1. diamond cubic elemental silicon (space group Fd-3m), substitutional Be dopant (Be_Si), charge -1, spin 1/2, about C3v symmetry, nucleus: Si with 3 Si at 2.36 Å and 1 Be at 2.37 Å, with the most spin: r2SCAN on HSE06 geometries (remark: probably depends on the cell's size) net spin within the atom's Voronoi cell 0.160 electrons